| compound | symmetry | case | method | remark | result | measured |
|---|---|---|---|---|---|---|
| scandia | No. 167 | - | r2SCAN | - | formation energy -3.84 eV/atom | Sc2O3 (cubic, Ia-3): formation enthalpy = -1909 kJ/mol |
| Cu3Au-type Ag3Au | - | - | PET-MAD-S 1.6 (machine-learned potential) | - | bulk elastic modulus 95 GPa | - |
| HgZn5SeTe5 | No. 156 | Cu atom occupying a Zn lattice site (Cu_Zn) (site 2 of 5), 1 in every 15 substituted | PBEsol | doubtful | net μ_spin per cell 0.471 Bohr magnetons; max. atomic spin moment ms 0.045 Bohr magnetons | - |
| InTaS2Se2 | No. 6 | sheet, number of layers: 1 | r²SCAN+rVV10 | doubtful | ionization energy 5.89 eV | - |
| Cs4PBr | No. 166 | (11-20) facet, d_slab = 12.5 Å | r2SCAN | - | electron affinity (EA) 1.52 eV | - |
| chalcopyrite copper indium diselenide | No. 122 | (110) facet, d_slab = 4.1 Å | PBEsol | - | ⟨dNN⟩ 2.420 Å; geometric slab thickness excluding atomic radii 2.699 Å; minimum atomic pair distance r_min 2.315 Å | - |
| hafnium titanate | - | (100) film, film thickness ~12 Å, plane indexed on the ordered lattice, Se replacing the outermost O atoms | PBE | - | ionization energy 5.98 eV | - |
| In2AsSb | Pmn21 | (100) surface, 6.8 Å film | PBE+D4 | - | electron affinity (EA) 4.25 eV | - |
| PdTe2 | P-3m1 | (10-10) surface, 14.0 Å film | LDA | - | near-Fermi-level density of states (DOS, window half-width ≈ 0.2 eV) 0.381 states/eV per atom | - |
| Cu3PTe4 | No. 121 | Cd atom occupying a Cu lattice site (Cd_Cu) (site 1 of 2), 1 in every 12 substituted | PBEsol | - | near-Fermi-level density of states (DOS, window half-width ≈ 0.4 eV) 0.306 states/eV per atom | - |
| AlGa7As4Sb4 | No. 156 | - | PBEsol | - | formation energy referenced to the P3m1 phases of Ga2AsSb and Al2AsSb 7.270 meV/atom | - |
| InGaAlAs3 | No. 156 | - | MACE-MPA-0+D3(BJ) (machine-learned potential) | - | formation energy -0.28 eV/atom | - |
| nickel monoaluminide | - | (110) film, thickness of about 8 Å, with substitution of the outermost Al by Si | vdW-DF | - | calculated band gap Eg 0.00 eV | - |
| Ga2Al3P4As | No. 8 | neutral As-on-Al antisite (As_Al) (site 3 of 3), 30-atom supercell | PBE0@PBE | - | calculated E_LUMO − E_HOMO 1.115 eV | - |
| NbReSi | P-62m | (10-10) surface, 6.0 Å film | PBE | - | calculated band gap Eg 0.00 eV | bulk NbReSi (phase not stated): band gap = 0 eV (a metal, no gap) |
| BeCdSn2P4 | No. 82 | (100) facet, d_slab = 14.2 Å | PBE+D3 | - | ionization energy 4.62 eV | - |
| arsenic selenide | No. 14 | sheet, 2-layer stack | SevenNet-0+D3(BJ) (machine-learned potential) | - | cleaving energy 0.45 J/m^2 | - |
| zirconium titanate | No. 119 | (100) facet, d_slab = 5.9 Å | CHGNet 0.3.0 (machine-learned potential) | - | surface energy 0.55 J/m^2 | - |
| CoNi2B3 | No. 38 | - | PBE | - | near-Fermi-level density of states (DOS, window half-width ≈ 0.4 eV) 0.407 states/eV per atom | - |
| ScAgP2S6 | No. 163 | Hf atom occupying a Sc lattice site (Hf_Sc), 1 in every 4 substituted | r²SCAN+D3(BJ) | doubtful | net μ_spin per cell 1 Bohr magnetons; max. atomic spin moment ms 0.401 Bohr magnetons | - |
| tantalum disilicide | No. 139 | (001) facet, d_slab = 8.2 Å | revPBE | - | work function 4.20 eV | TaSi2 (P6222): work function = 4.71 eV (298 K) |
| B4Sb3As | No. 215 | - | PBEsol | - | mass per unit volume 5.994 g/cm3; ⟨dNN⟩ 2.170 Å; a-axis lattice constant 5.116 Å; mean Sb–neighbor distance (4 nearest neighbors) 2.248 Å; mean As–neighbor distance (4 nearest neighbors) 2.122 Å | - |
| Mn3Ge | No. 194 | neutral Mn vacancy (V_Mn), 24-atom supercell | PBEsol | - | average outward displacement of the defect's nearest neighbors -0.015 Å; maximum host-atom displacement Δr_max 0.072 Å | - |
| TiNbMn3Fe | No. 36 | - | PET-OMat-S (machine-learned potential) | - | bulk elastic modulus 175 GPa | - |